1. BaPb3F12 (Cm): r2SCAN+rVV10 magnetization M 0.00 Bohr magnetons per atom
2. gold(I) iodide (I41/amd, tetragonal): r2SCAN+D4, averaged at 300 K average effective mass of holes 0.83 mₑ